Computed values

CpRh(C2H4)2/purge/NH3/purge/H2/purge recipe for thermal ALD of Rh on Rh(111), doses: 10 Pa for 2 s then 100 Pa for 10 s then 100 Pa for 10 s, with 5 s purges | a mean-field microkinetic model on optB88-vdW//rev-vdW-DF2 (worse than guessing on published processes) (remark: this model missed its lab check; the model has no sink for the precursor's carbon, so any that stays limits growth; self-limited growth, with solid C favoured) | net areal density of Rh atoms added per cycle at 200 °C: 0.18 atoms/nm² | net areal density of Rh atoms added per cycle at 300 °C: 2.1 atoms/nm²
gaseous CoCp2 | r2SCAN-D4//PBE0-D3(BJ) (remark: a ground state's spin is unsure) | energy of the quartet relative to the doublet: 54.7 kJ/mol
clean Pt(111), one impact of a neutral 4 eV Xe atom, incidence angle 45° from the surface normal, impact parameters 1.17 and 1.94 Å to two top-layer Pt atoms, slab at 0 K, at peak force on the projectile | RPBE on r2SCAN geometries (remark: not checked against measurements; one trajectory, not a mean) | potential energy relative to the slab at rest and the projectile at infinity: 2.59 eV
hexagonal lanthanum oxide (#164), Zn substitutional on La, spin state with total moment 3 μB for defect charge +2 and 2 μB for defect charge +1 | DD-r2SCAN (remark: the same atoms are lower as another defect; the spin is unsure) | mass-weighted displacement ΔQ between charge states +2 and +1: 3.54 amu^½ Å | maximum ionic displacement between the +2 and +1 charge states: 0.17 Å
In-Ga-Zn oxide (amorphous, 3:1:1 metal atomic ratio), nearest metal to an H on metal at interstitial H (charge -1) | r2SCAN (remark: such values missed their lab check; a learned potential made the glass; some sites include a lasting rearrangement of the glass; most sites probably have a lower form) | mean abs(C_Q) of ⁶⁷Zn for 4 sites with Zn as that atom: 16.4 MHz | minimum absolute nuclear quadrupole coupling constant C_Q of zinc-67 among 4 sites where that atom is zinc: 12.6 MHz | ⁶⁷Zn NMR quadrupolar coupling magnitude abs(C_Q), highest of 4 Zn sites: 20.9 MHz | 1σ spread in the magnitude of C_Q(⁶⁷Zn) across 4 Zn sites: 4.1 MHz
Al7BN8 (Cm), interstitial C, an ordered alloy | r2SCAN | Bader charge on C for defect charge state q = +4: 1.17 e | Bader charge on C for defect charge state q = +2: 0.62 e | Bader charge on C for defect charge state q = 0: -0.62 e | Bader charge on C for defect charge state q = -1: -1.26 e | Bader charge on C for defect charge state q = -2: -1.80 e
clean (100)-oriented TiN surface, reaction WCl5 → WCl4* + Cl* at a full inhibitor layer of aniline (bound by aniline → C6H6N* + ½ H2; 4.5 per nm²), 1.78 nm² slab cell, gas phase at 10 Pa | transition-state theory on r2SCAN+rVV10 (remark: not checked against measurements; from a constrained structure, not a true saddle; its electronic state is in doubt; the adsorbed precursor is ionized, so this holds only at about one per cell; the top may be a constrained point on the way into the layer; with estimated vibrations) | log10 of the frequency factor for reaction of the adsorbed molecule in s⁻¹ at 400 °C: 12.2 | log10 of the surface reaction rate constant relative to the adsorbed state, k in s⁻¹, T = 400 °C: 0.4
β-gallium oxide, N-N pair (N_O–N_O), charge +1, spin 1/2, on the O site with 3 Ga at a mean 1.87 Å and the O site with 3 Ga at a mean 1.87 Å, about C2h symmetry, nucleus: Ga with 6 O at 1.93 to 2.08 Å, 3.74 Å from the atom with the most spin, mean of 4 alike | HSE06 (remark: this charge is never the stable one) | ⁶⁹Ga quadrupolar coupling constant CQ: 12.1 MHz | η: 0.30 | integrated spin magnetization in the atom's Voronoi volume: 0.000 electrons